When CsCmPo2 (space group R-3m) is calculated with r²SCAN+rVV10 shifted to the HSE06 gap, the calculated absorption onset relative to the band gap is 0.17 eV, the photon energy at which the direct absorption coefficient reaches 10 μm⁻¹ is 2.49 eV, the direct absorption coefficient at 589 nm is 3.6 per μm and the photovoltaic efficiency limit of a 0.5 μm film from direct optical transitions is 22.4 %.